First-principles data

HfGe₂Si₃N₈ (Pm, no. 6)
functional: DFT-r2SCAN
remark: doubtful
directionally averaged hole effective mass (harmonic mean): 1.421 m₀

MgCd2ZnTe4 (Cm)
functional: DFT-PBEsol
directionally averaged hole effective mass (harmonic mean): 0.227 m₀

AlScLa₂O₆ (P4/mmm, no. 123)
functional: DFT-PBEsol
directionally averaged hole effective mass (harmonic mean): 0.744 m₀

ordered Ba₀.₅Sr₀.₅TiO₃ (Fm3̄m, no. 225), (111) plane strained biaxially by -2%
functional: DFT-PBEsol
directionally averaged hole effective mass (harmonic mean): 1.077 m₀
E_strain: 12.71 meV atom⁻¹
average of the two in-plane principal stresses (tension taken as positive): -8.266 GPa